r2SCAN run on LaMg₂MnH₈ in P3̄m1, No. 164 finished: m* of holes parallel to the (001) plane = 9.1 m₀, mh* (∥ c) = 1.2 m₀
r2SCAN run on LaScGe₃ in P6₃/mmc, No. 194 finished: shear modulus G = 48.4 GPa, E = 121 GPa, Poisson ratio (ν) = 0.25, crystallographic density Dx = 5.99 g cm⁻³, bulk modulus = 78.8 GPa, elastic anisotropy (universal index) = 0.13